According to r2SCAN, an O atom (bonded to 1 Ga and 2 Zn; 1.85 Å from the defect) at interstitial H (charge +1; as a hydroxyl; nearest metals Ga at 2.4 Å, Ga at 2.4 Å, Zn at 2.5 Å, Zn at 2.6 Å and Zn at 2.9 Å) in amorphous Ga-Zn oxide (Ga:Zn = 1:1) (remark: such values missed their lab check; a learned potential made the glass; the sign means little, as η is near 1) has a C_Q(¹⁷O) of -4.37 MHz and an EFG tensor asymmetry of 0.95. According to r2SCAN+rVV10, regular Ge–Ge bond near the Ge(001)/GeO2 interface (1.1 Å into the Ge from interface 1, total charge 0, reaction: Ge-Ge + HCl → Ge-Cl + H-Ge) (remark: one path at one site in one model; may include a change elsewhere in the stack; an end point may not be fully relaxed; the path dips below its end; not checked against measurements) has an E_TS − E_FS of 0.53 eV and a reaction energy, ΔE of 1.29 eV. According to r2SCAN+rVV10, an isolated Co atom adsorbed on 1L-WS2 at +1.5% biaxial strain (remark: this method missed its lab check on metal adatoms) has an adatom adsorption energy E_ads (gas-phase atom as zero, negative if bound) of -2.200 eV. According to rev-vdW-DF2, Ru(CO)4* → Ru(CO)3* + CO* on Al/RuAl(100) (Al-terminated substrate, 14.9 added Al/nm²) (in-plane cell area 1.07 nm²) (remark: this method missed its lab check on clean surfaces' barriers; the layer is metastable) has an E_a from the adsorbed reactant of 0.06 eV and a transition-state energy referenced to the vapor-phase reactant of -3.13 eV. According to CCSD(T) with measured sublimation enthalpies, the reaction 3 MoO2Cl2(g) + 2 (CH3)2NNH2(g) → Mo(s) + 2 MoOCl3(g) + 4 CO(g) + 8 H2(g) + 2 N2(g) has a reaction enthalpy at 298 K of 3.11 eV. According to rev-vdW-DF2, a 6-atom antimony cluster adsorbed on the hydrogen-passivated 4H-SiC(0001) surface (one H per outermost Si) (without surface reaction) (remark: the same calculation in r2SCAN+rVV10 missed its lab check; the flat form isn't level) has a ΔE(upright or heaped − flat-lying) of -1.69 eV. According to r2SCAN+rVV10, a Si dangling bond (backed by three O) near the interface of SiO2 on Si(001) (model 3) (3.6 Å into the amorphous SiO2 from interface 2, total charge 0, reaction: Si• + HF → Si-F + H) (remark: one path at one site in one model; not checked against measurements) has a reaction energy from isolated reactants to isolated products of -1.10 eV. According to HSE06 (partly with r2SCAN force constants) + T-matrix and Boltzmann transport, a Fe atom occupying an Al lattice site (Fe_{Al}) in zinc-blende aluminum phosphide (No. 216) (neutral charge state, spin moment 5 μ_B, defect density 1×10²⁰ cm⁻³) (remark: the same calculation in r2SCAN missed its lab check; leaves out scattering by the defect's spin or reorientation) has a mean inverse phonon lifetime at 1 THz from defect-induced force-constant changes alone of 0.050 ns⁻¹, a mean inverse phonon lifetime at 1.5 THz from defect-induced force-constant changes alone of 0.26 ns⁻¹, a mean inverse phonon lifetime at 2 THz from defect-induced force-constant changes alone of 0.87 ns⁻¹, a mean inverse phonon lifetime at 3 THz from defect-induced force-constant changes alone of 5.6 ns⁻¹, a mean inverse phonon lifetime at 4 THz from defect-induced force-constant changes alone of 19 ns⁻¹ and a mean inverse phonon lifetime at 6 THz from defect-induced force-constant changes alone of 31 ns⁻¹. According to rev-vdW-DF2//r2SCAN+rVV10, the reaction N-H* + Ta(OEt)5 → N-Ta(OEt)4* + EtOH (first ligand exchange) on (0001) face of β-Si3N4 bearing 6.0 NH2 and 6.0 NH per 100 Å² (in-plane supercell area of 1.50 nm²) (remark: not checked against measurements) has a reactant adsorption energy (negative if bound) of -1.21 eV, an overall reaction energy ΔE (isolated reactants → isolated products) of -0.10 eV, a net energy change for adsorption plus surface reaction, starting from separated reactants and excluding product desorption of -0.57 eV and a desorption energy of the gas-phase product of 0.46 eV. At the r2SCAN level, an O atom (neighbours In at 2.12 Å (which has 6 O), In at 2.12 Å (3 O), In at 2.13 Å (5 O), In at 2.42 Å (6 O); 2.65 Å from the defect) at an O vacancy holding two H (charge 0; as two H on metals; the missing O was bonded to 4 In; nearest metals In at 1.7 Å, In at 2.4 Å, In at 2.4 Å, In at 2.8 Å and Zn at 3.7 Å) in amorphous InZnO_x (In/Zn = 2/1) (remark: not checked against measurements; a learned potential made the glass; includes a lasting rearrangement of the glass; with the core hole its sign may differ) shows an initial-state O 1s core-level binding energy shift relative to the O average in the defect-free film of 0.17 eV and an initial-state O 1s core-level binding energy shift relative to the same atom in the defect-free structure of 0.56 eV. According to PBEsol, diffusion of the interstitial N in bulk NiAl (remark: the same calculation in r2SCAN missed its lab check) has a migration energy of 0.51 eV. At the r2SCAN level, Cu interstitial at the Al-core 30° Shockley partial dislocation in aluminum antimonide (AlSb) (No. 216) (Burgers vector 1/6⟨112⟩, line along ⟨110⟩, glide plane (111), core structure: glide set, with its core atoms paired along the line, one defect per 17.5 Å of line) (remark: this method missed its lab check in Si; includes the potential of a charged line, which depends on the cell) shows an E_b to the dislocation (E_b > 0 attractive), E_F − E_VBM = 0.14 eV of 0.48 eV and an E_b to the dislocation (E_b > 0 attractive), E_F − E_VBM = 1 eV of 0.48 eV.